First-principles data

trigonal Y3SeS2 (space group P-3m1), neutral sulfur self-interstitial (S_i), 24-atom cell, μi = μi(pure element) by r²SCAN+SOC (remark: doubtful: it includes the strain energy of another functional's geometry) -> energy of formation 1.26 eV
triclinic MgCdZn4S2Se4 (space group P1) by PBEsol -> me* 0.12 m_0